Calculated properties

According to r2SCAN+D3(BJ)-ATM, HfTeHI [R3m] has a calculated largest eigenvalue gap in the neighborhood of the Fermi level of 1.696 eV and a calculated E<sub>LUMO</sub> − E<sub>HOMO</sub> of 1.696 eV. According to HSE06 hybrid DFT, Ba substituting for Sr in SrSnO3 [Imma] (12.5% Ba) has a calculated largest eigenvalue gap in the neighborhood of the Fermi level of 3.290 eV and a calculated E<sub>LUMO</sub> − E<sub>HOMO</sub> of 3.290 eV. In the lab, SrSnO3 (Pnma) shows an optical gap of 3.88 eV (298 K, direct allowed, undoped sample, UV-visible absorption). According to r2SCAN meta-GGA, a neutral vacancy on the Se sublattice (site 2 of 7) in MoW<sub>3</sub>SSe<sub>7</sub> [Pm] (24-atom supercell) has a calculated largest eigenvalue gap in the neighborhood of the Fermi level of 0.347 eV and a calculated E<sub>LUMO</sub> − E<sub>HOMO</sub> of 0.347 eV. At the HSE06+D3(BJ) level, PtHfS<sub>2</sub>Se<sub>2</sub> [P3m1] shows a calculated largest eigenvalue gap in the neighborhood of the Fermi level of 0.958 eV and a calculated E<sub>LUMO</sub> − E<sub>HOMO</sub> of 0.958 eV.